formula, space group, system, method, calculated band gap [eV]
tetragonal Rb2SeCl4I2, No. 139, -, PBEsol, 1.3
monoclinic Sr6Te5Se, No. 12, -, RS-DDH, 2.9
orthorhombic Mo3Cu, No. 71, -, HSE06, 0.0
rhombohedral BiAlO3, -, -, HSE06, 4.1
BaGe2Br6, C2/m, on the lattice of PbGe2Br6, DD-RSH-CAM, 3.9
monoclinic CsAlS2, No. 15, -, HSE06, 4.6
SnGeSiO6, P312, -1.5% biaxial strain in the (0001) plane, DD-r2SCANH, 5.9
BaCa3Zn2, P4mm, -, r2SCAN, 0.0